Calculated properties

Compound	Case	Theory	Remark	Result
interstitial C at the asymmetric Σ51 (1 -4 0)/(-10 -2 7) GB (48.9°) in bcc Mo	MLFF-screened site, rank 50 out of 123 counting from the most stable, areal solute concentration 0.81 atoms/nm²	r2SCAN + Landauer transport	this method missed its lab check on pure metals' clean boundaries	solute-induced increase in specific grain boundary resistance 0.026 fΩ m²; resistance–area product (RA) 1.04 fΩ m²; electron reflection coefficient R (mean), (1 -4 0) side incidence 57.0 %; electron reflection coefficient R (mean), (-10 -2 7) side incidence 54.8 %; specific Landauer conductance (per unit area) 0.5350 ×10¹⁵ S/m²
F-43m SiGe host with thallium incorporated at 3.12% of the germanium lattice positions (7.3×10²⁰ cm⁻³)	ordered alloy, periodic dopants in charge state q = 0, undoped lattice parameters from r2SCAN, w/o SOC	r²SCAN	not checked against measurements	distance of the Fermi level below the top of the valence band when as many holes are added to the undoped host's rigid bands 0.296 eV; g(E_F) of the undoped host in the rigid-band model at equal hole concentration 4e+21 per eV per cm³